First-principles data

Formula & Case & Method & Remark & C_Q(¹¹⁵In) [MHz] & Asymmetry η$_{Q}$ of the quadrupole coupling tensor \\
\hline
amorphous form of InGaZnO$_{4}$ & In atom (bonded to 5 O at 2.05 to 2.20 Å), defect-free quenched configuration #5 & DFT (r2SCAN) & such values missed their lab check, which had only other elements; a learned potential made the glass & -102 & 0.70 \\